Q: What does TM give for Zr3MgC (space group No. 221)?
A: The formation energy is -0.4 eV per atom.

Q: What does DFT (r2SCAN) give for GaMoTi2 (space group No. 123)?
A: The formation energy is -0.4 eV per atom.

Task: estimate the AM05 result for Cr3Ge (space group Pm-3n) (remark: doubtful: it includes the strain energy of another functional's geometry).
Answer: formation energy -0.2 eV per atom

Q: What does DFT (r2SCAN) give for ordered BeCd0.5Hg0.5S2 (space group No. 82)?
A: The formation energy is -0.9 eV per atom.

Task: estimate the RPA@r2SCAN result for RhNiCuGa (space group F-43m).
Answer: formation energy -0.4 eV per atom

Task: estimate the DFT (PBEsol) result for InCoIrTi (space group No. 216).
Answer: formation energy -0.4 eV per atom

Task: estimate the DFT (PBEsol) result for SnGaInCdAs4 (space group No. 82).
Answer: formation energy -0.2 eV per atom

Q: What does WC give for ordered CdPbS0.5SeTe0.5 (space group No. 38) (remark: doubtful: it includes the strain energy of another functional's geometry)?
A: The formation energy is -0.3 eV per atom.

Q: What does OFR2 give for TaTi5 (space group No. 189)?
A: The formation energy is 0.1 eV per atom.

Q: What does hybrid DFT (HSE06) give for BiHgLaO (space group No. 129)?
A: The formation energy is -1.6 eV per atom.

Task: estimate the r2SCAN+D3(BJ) result for BiAuCs2 (space group No. 63).
Answer: formation energy -0.5 eV per atom

Q: What does MS-PBEl give for SnAgAuBaGe (space group No. 5)?
A: The formation energy is -0.5 eV per atom.

Task: estimate the DFT (PBEsol) result for CoIrCaSi2 (space group No. 119).
Answer: formation energy -0.8 eV per atom

Task: estimate the SG4 result for In4NPSbAs (space group No. 82).
Answer: formation energy 0.0 eV per atom

Task: estimate the HSE06+D3(BJ) result for ordered HgBr0.25Cl1.25I0.5 (space group No. 42) (remark: doubtful: it relaxed to a cell whose proportions differ from the given one's by over 8%).
Answer: formation energy -0.7 eV per atom

Q: What does RPA@r2SCAN give for HfZnN2 (space group No. 166)?
A: The formation energy is -1.0 eV per atom.

Task: estimate the DFT (r2SCAN) result for PtIr2Zr (space group No. 123).
Answer: formation energy -0.9 eV per atom

Task: estimate the BEEF-vdW result for FeZrBa2O6 (space group No. 225).
Answer: formation energy -2.6 eV per atom

Task: estimate the rev-vdW-DF2 result for Al2SSe2 (space group C2/m).
Answer: formation energy -0.9 eV per atom

Q: What does OFR2 give for AlNb2TiC3 (space group No. 160) (remark: doubtful: it includes the strain energy of another functional's geometry)?
A: The formation energy is -0.4 eV per atom.

Q: What does DFT-LDA give for Ga3AlPBi3 (space group No. 25) (remark: doubtful: it includes the strain energy of another functional's geometry)?
A: The formation energy is 0.0 eV per atom.

Q: What does mBEEF give for ordered Sr0.5Ca0.5PdO3 (space group No. 38)?
A: The formation energy is -1.7 eV per atom.

Task: estimate the optB88-vdW result for Pb2MgI6 (space group No. 12).
Answer: formation energy -1.2 eV per atom

Task: estimate the DFT (r2SCAN) result for Ta3W2 (space group I4/mmm).
Answer: formation energy -0.1 eV per atom

Task: estimate the PET-OMAD-S (machine-learned potential) result for CdGe2Sn3Se6 (space group No. 12).
Answer: formation energy -0.4 eV per atom

Task: estimate the hybrid DFT (HSE06) result for Nb5CN4 (space group No. 187) (remark: doubtful: it includes the strain energy of another functional's geometry).
Answer: formation energy -1.1 eV per atom

Q: What does hybrid DFT (HSE06) give for C54 titanium digermanide?
A: The formation energy is -0.4 eV per atom.

Q: What does PET-OMat-S (machine-learned potential) give for AlZnCa4 (space group No. 123)?
A: The formation energy is -0.2 eV per atom.

Q: What does TM give for Sn2Ba (space group No. 194)?
A: The formation energy is -0.6 eV per atom.

Q: What does rev-vdW-DF2 give for In3Ru6TaZr2 (space group No. 65) (remark: doubtful: it includes the strain energy of another functional's geometry)?
A: The formation energy is -0.3 eV per atom.

Q: What does DFT (r2SCAN) give for GaBNSb (space group Pmc21)?
A: The formation energy is 0.0 eV per atom.

Task: estimate the DFT-LDA result for Li2RbAs (space group No. 166).
Answer: formation energy -0.6 eV per atom